Task: estimate the DFT-LDA result for CaPb₂SnTe₄ (P4/mmm, #123) (+1.2% biaxial strain in the (001) plane).
Answer: elastic strain energy 3.742 meV/atom and average in-plane stress (σ_xx + σ_yy)/2 (tensile > 0) 1.534 GPa

Q: What does GGA-PBEsol give for MgZrZn (P4/nmm)?
A: The single-crystal elastic constant C33 is 87.78 GPa, the single-crystal elastic constant C44 is 55.61 GPa, the unscreened plasma energy averaged over polarisation directions is 4.355 eV, the ab-plane unscreened plasma frequency is 4.908 eV, the free-carrier plasma energy in the c direction is 2.952 eV and the orientation-averaged ρλ product is 14.25 10⁻¹⁶ Ω m².

Task: estimate the vdW-DF3-opt1 result for Al₂Ga₂P₂AsSb (Pmm2, #25).
Answer: volume 23 Å³ per atom

Task: estimate the GGA-PBEsol result for CrCu₄In (F4̄3m, #216).
Answer: enthalpy of formation 0.1 eV per atom